First-principles data

HSE gives monoclinic Cu2SiSe3 (#9) (remark: doubtful: it includes the strain energy of another functional's geometry) an E_f of -0.4 eV per atom.
PET-OMat-S (machine-learned potential) predicts that tetragonal GdMnRuPb2 (#119) has an E_f of 0.1 eV per atom.
r²SCAN gives trigonal TiCo2NiSi5 (#156) an E_f of -0.5 eV per atom.
BEEF-vdW gives tetragonal Pt3AuGa4 (#123) an E_f of -0.4 eV per atom.
MACE-MPA-0 (machine-learned potential) predicts that tetragonal ScAuAg (#107) has an E_f of -0.6 eV per atom.
SevenNet-l3i5 (machine-learned potential) predicts that tetragonal ordered Hf3Zr0.5Ti0.5P (#123) has an E_f of -0.1 eV per atom.
PET-MAD-S 1.6 (machine-learned potential) predicts that monoclinic La8Cu2Ag (#12) has an E_f of -0.1 eV per atom.
r²SCAN gives tetragonal Sr2Pd3AgBi4 (#115) an E_f of -0.6 eV per atom.
PET-MAD-S 1.6 (machine-learned potential) predicts that trigonal Sn5ZnSe3Te3 (#156) has an E_f of -0.2 eV per atom.
r²SCAN gives rhombohedral ordered Ca2AsCl0.5I0.5 (#166) (R-3m-type order, 20% pairs of dissimilar atoms) an E_f of -1.6 eV per atom.
r²SCAN gives monoclinic Au2HgSiS3Se (#8) an E_f of -0.3 eV per atom.
PET-OMat-S (machine-learned potential) gives monoclinic ordered PbS0.4Se0.2Te0.4 (#12) an E_f of -0.5 eV per atom.